DFT results

crystal; space group; functional; formation energy [eV per atom]; measured
BeSi2Te; R3m; r²SCAN+rVV10; -0.1; -
Ba3In2O6; I4/mmm; HSE06 hybrid DFT; -2.2; -
CsK2SnBS5; C2/c, no. 15; r²SCAN+rVV10; -1.1; -
Zn8Ge3SiO16; P-4m2, no. 115; HSEsol; -1.8; -
Sr2Nb2SiO7; P21; r2SCAN meta-GGA; -3.0; -
K3Au2In5; Ibam, no. 72; r2SCAN meta-GGA; -0.3; -
Hf6N2Te; C222_1, no. 20; r2SCAN meta-GGA; -1.0; -
akimotoite (MgSiO3); R-3; r2SCAN meta-GGA; -3.0; formation enthalpy = -1490 kJ/mol (ilmenite, 298 K)
MgZnBe2Te4; P2/m, no. 10; r2SCAN meta-GGA; -0.5; -
La6SnTe7; R3, no. 146; r²SCAN+rVV10; -1.8; -
Bi4MgO8; P-1, no. 2; r2SCAN meta-GGA; -1.4; -